[rigid-ion Morse (force field)] BaSrZr2O6 (Amm2), -1.5% biaxial strain in the (010) plane (remark: doubtful): energy relative to the unstrained cell = 7.263 meV/atom, mean in-plane stress, positive in tension = -5.471 GPa